crystal; symmetry; case; functional; remark; result; expt.
TiNbSi4; C2/m; -; LDA; -; D(E) averaged from about 0.4 eV below to about 0.4 eV above EF 0.426 states/eV per atom; -
CaMn2NP; -; film with its surfaces parallel to the (100) planes, about 7 Å thick (on the ordered crystal's own axes); r2SCAN; doubtful; work function Φ 3.73 eV; -
Hf2ZrN; Pnna; (100) surface, 11.1 Å film; r2SCAN; -; work function Φ 3.24 eV; -
Sr2Cu4AsSb3; P-4m2; neutral Sr vacancy, 30-atom cell, from the pure elements; vdW-DF-cx; doubtful: it includes the strain energy of another functional's geometry; defect formation enthalpy ΔHf 4.22 eV; -
CaPtAl3; Fmm2; -; r2SCAN; -; volume per atom 19.6 Å³/atom; -
CaCuIn; P-62m; (10-10) face, 6.4 Å film; LDA; -; work function Φ 2.97 eV; -
In8Te3Se4S; P3m1; V_In (q = 0) (site 3 of 8), 48-atom cell; HSE06+D3(BJ); -; "calculated largest energy gap near the Fermi level 0.635 eV; calculated HOMO-LUMO gap 0.000 eV; maximum local spin moment 0.103 μB"; -
potassium niobium oxide; Pm; Rh_Nb, 1 in 6; GW (G0W0@r2SCAN); -; "calculated largest energy gap near the Fermi level 1.386 eV; calculated HOMO-LUMO gap 1.321 eV"; -
silver metaborate; I-42d; (110) face, 11.5 Å film; r2SCAN; -; specific surface energy 0.38 J/m²; -
V6GeSb; Pm-3; Si_Ge, 1 in 4; r2SCAN-L; -; D(E) averaged from about 0.4 eV below to about 0.4 eV above EF 1.132 states/eV per atom; -
CsK2I2Br; Cmmm; -; r2SCAN+D4; doubtful; reciprocal of the direction-averaged inverse hole effective mass 1.149 m_e; -
Al2TeSe; P3m1; -; HSE06+D3(BJ); -; "calculated largest energy gap near the Fermi level 1.676 eV; calculated HOMO-LUMO gap 1.676 eV"; -
SnSSe; P63mc; two-dimensional crystal, 4 layers; r2SCAN+D3(BJ); -; reciprocal of the direction-averaged inverse hole effective mass 0.421 m_e; -
Ta3Nb5N12; Pm; -; r2SCAN+SOC; doubtful: it includes the strain energy of another functional's geometry; formation enthalpy -1.17 eV per atom; -
TaNbV2N4; P-6m2; Ru_Ta, 1 in 4; HISS+SOC; -; D(E) averaged from about 0.4 eV below to about 0.4 eV above EF 0.112 states/eV per atom; -
NiTaO4; I41md; (110) face, 11.6 Å film; SOGGA; -; maximum local spin moment 0.804 μB; -
D019 Fe3Ga; P63/mmc; -; LDA; -; "total magnetization of the cell 39.71 μB; maximum local spin moment 2.255 μB"; Fe3Ga (Fm-3m): ordered moment 1.5 μB (for Fe, 298 K, site A)
MgV2O4; P3m1; -; r2SCAN; -; "unit cell dimension a 5.927 Å; c-axis length 14.58 Å"; -
ScPt12Sn3; P4/mmm; H_i (q = 0), 32-atom cell; AM05; -; D(E) averaged from about 0.4 eV below to about 0.4 eV above EF 0.371 states/eV per atom; -
ZrCd3; Pm-3m; (111) face, 15.0 Å film; optB86b-vdW; doubtful: it includes the strain energy of another functional's geometry; specific surface energy 1.27 J/m²; -
Ba3W2O9; R-3c; Zn_W, 1 in 4; PBE0; -; "total magnetization of the cell 4 μB; maximum local spin moment 0.788 μB"; -
Ta5Mo2; R-3m; -; PBEsol+DMFT; -; "maximum dynamically screened moment of a d shell in the paramagnetic state 0.067 μB; largest instantaneous d-shell magnetic moment 1.720 μB; quasiparticle mass enhancement 1.023"; -
YZr2N3; I4/mmm; (001) face, 20.9 Å film; HSE06; doubtful: it includes the strain energy of another functional's geometry; specific surface energy 1.73 J/m²; -
CdHfF6; Fm-3m; -; HSE06; -; calculated direct gap Eg,dir 8.349 eV; -
cubic cadmium(II) sulfide; F-43m; W_Cd, 1 in 16; PBEsol; doubtful: the moment doesn't fit the electron count, so bands are partly filled on this k-mesh; "total magnetization of the cell 0.962 μB; maximum local spin moment 0.514 μB"; -
AuCoS2; P63/mmc; Ir substituting for Co, 1 in 8; PET-OMat-S+D3(BJ) (machine-learned potential); -; substitutional energy 0.49 eV; -
Ti2Ag; I4/mmm; Fe_Ag, 1 in 9; PBEsol; -; "D(E) averaged from about 0.4 eV below to about 0.4 eV above EF 0.748 states/eV per atom; spin polarisation of the electronic states near the Fermi level -4.02 %; total magnetization of the cell 0.810 μB; maximum local spin moment 1.283 μB"; -
WPdAu3; Cm; -; r2SCAN; -; "D(E) averaged from about 0.4 eV below to about 0.4 eV above EF 0.815 states/eV per atom; alloy formation enthalpy from the I4/m parent compounds WPd4 and WAu4 -54.94 meV atom⁻¹"; -
Mo2S3Se; Pmc21; sheet, 4 layers; N12-SX; -; calculated direct gap Eg,dir 0.925 eV; -
Zr2MoCu; -; film with its surfaces parallel to the (110) planes, about 7 Å thick, with Au for the outermost Cu; r2SCAN; -; work function Φ 4.28 eV; -
Zr2IrP; P21/m; (010) face, 7.6 Å film; r2SCAN; -; calculated energy band gap 0.00 eV; -
CdZnSiGeAs4; I-4; -; PET-OMat-S (machine-learned potential); -; volume per atom 24.2 Å³/atom; -